DFT results

At the r2SCAN meta-GGA level, Si at the Σ11 (332)[1-10] symmetric tilt grain boundary in bcc Mo (substituting for Mo 2.5 Å from the boundary plane, one solute atom per 0.93 nm²) (remark: this method missed its lab check) shows a segregation energy from substitutional solution in bulk molybdenum (negative when the solute is bound) of -0.06 eV.